Computed values

According to PET-OMAD-S (machine-learned potential), B replacing Ge (BGe) in Be2Ge2PAs3 (C2, #5) (1 in every 8 substituted) has an energy of substitution of 0.75 eV.